[HSE06] SrCuZnGe2(100) (No. 129), 6.4 Å slab: calculated band gap = 0.0 eV
[LDA] tetragonal YC2 (I4/mmm), (001) surface, 6.1 Å film: calculated band gap = 0.0 eV; vs measured: bulk YC2 (CaC2 type (C11a), body-centred tetragonal, I4/mmm): band gap 0 eV (a metal, no gap)
[PBEsol] VFe4AlSi2(11-20) (No. 166), 3.9 Å slab (remark: doubtful): calculated band gap = 0.0 eV
[HISS] Pd2NiTe2 (Ibam), (110) surface, 10.9 Å film: calculated band gap = 0.0 eV
[r2SCAN] MgSc4Ag, (101) film, thickness t ≈ 13 Å: calculated band gap = 0.0 eV
[HSE06] HfAu2Zn, (110) film, thickness t ≈ 9 Å: calculated band gap = 0.0 eV
[HSE12s] CaTiF6, (001) film, ≈8 Å thick, F → Br substitution at the outermost F sites: calculated band gap = 4.2 eV
[r2SCANh] Ge4Sn4SeSTe6 (No. 107): calculated band gap = 0.6 eV
[PBEsol] Ti3ZnN(10-10) (No. 194), 19.6 Å slab: calculated band gap = 0.0 eV
[PBEsol] MgLa2SnO6(11-20) (No. 148), 11.4 Å slab: calculated band gap = 2.7 eV
[LDA] LaAgOSe(100) (No. 129), 10.2 Å slab: calculated band gap = 0.7 eV
[LDA] Ta5Mo2 (R-3m), (0001) surface, 19.5 Å film: calculated band gap = 0.0 eV
[rev-vdW-DF2] GeSb2SeTe3 (No. 6): calculated band gap = 0.2 eV
[HSE06] InAl2NAs2 (No. 1): calculated band gap = 0.0 eV
[HSE06] RhPdAs (P4/nmm), (100) surface, 3.9 Å film: calculated band gap = 0.0 eV
[HSE06] Ti2GeN(11-20) (No. 166), 9.0 Å slab: calculated band gap = 0.0 eV
[evGW0@r2SCAN] Al3BAs3P (No. 8): calculated band gap = 1.9 eV
[HSE06] MAX-phase V2CGe(11-20), 4.5 Å slab: calculated band gap = 0.0 eV; vs measured: bulk V2CGe (MAX phase, P63/mmc): band gap 0 eV (a metal, no gap)
[HSE06] Hf2ZnN, (11-20) film, thickness: approx. 10 Å, indexing: ordered cell, substitution: Cd for outermost Zn: calculated band gap = 0.0 eV
[LAK] MgCdZr6 (Cmmm): calculated band gap = 0.0 eV
[HSE06] CoCu7 (No. 11): calculated band gap = 0.0 eV
[HSE06] Ga4AlAsP4 (No. 44): calculated band gap = 2.2 eV
[HSE06] Ti2RuCoSi2(010) (No. 31), 12.2 Å slab: calculated band gap = 0.0 eV
[HISS] La6PdIn2 (No. 189): calculated band gap = 0.0 eV
[LDA] KFeCl4(001) (No. 14), 14.6 Å slab: calculated band gap = 1.2 eV
[HSE06] BaAg2Sn2 (I4/mmm): calculated band gap = 0.0 eV
[r2SCAN] Au2GaSn2(110) (No. 36), 8.1 Å slab: calculated band gap = 0.0 eV
[HSEsol] CrMoAs2(010) (No. 26), 18.7 Å slab: calculated band gap = 0.0 eV
[sX-LDA] ZnAlPS, (11-20) film, thickness: approx. 13 Å, indexing: ordered cell, substitution: As for outermost P: calculated band gap = 2.2 eV
[LDA] RhMnSe4 (P2/m): calculated band gap = 0.0 eV
[HSE06] Pt4Ni5(100) (No. 139), 3.9 Å slab: calculated band gap = 0.0 eV
[r2SCAN] Mg6RhBi2(10-10) (No. 189), 14.0 Å slab: calculated band gap = 0.0 eV